Simulation summary

When BiITe in P3m1 is calculated with PBEsol's harmonic phonons, the zero-point renormalization of the band gap at fixed lattice parameters is -37 meV and the fixed-cell bandgap shift ΔE_g at T = 300 K is -121 meV.

We ran PBEsol's harmonic phonons on beta-Mg3As2 in P-3m1 and found that its zero-point renormalization of the band gap at fixed lattice parameters is -47 meV and its fixed-cell bandgap shift ΔE_g at T = 300 K is -62 meV.

When Sr3PCl3 in Pm-3m is calculated with PBEsol's harmonic phonons, the zero-point renormalization of the band gap at fixed lattice parameters is -113 meV and the fixed-cell bandgap shift ΔE_g at T = 300 K is -146 meV.